Computed values

an O vacancy with added 2 F near the interface of orthorhombic Hf0.5Zr0.5O2(100) on amorphous SiO2, 1.9 Å into the amorphous SiO2 from interface 1 | DFT-r2SCAN (remark: one site in one model; the defect moves or rebonds away from this site; a nearby site is lower; a lower state of another sort isn't counted; not checked against measurements) | binding energy (positive if bound) relative to 2 separate atoms of interstitial F 5.9 Å into the amorphous SiO2 (Fermi level at the VBM of orthorhombic Hf0.5Zr0.5O2): 6.31 eV